molybdenum [Im-3m], free-standing wire, 1.27 nm across and running along [110],, 36 atoms per unit cell
functional: r2SCAN
proportion of bulk bonds up to 3.28 Å long missing from the unrelaxed as-cut structure: 22 %
fraction of undercoordinated atoms in the ideal bulk-cut structure: 67 %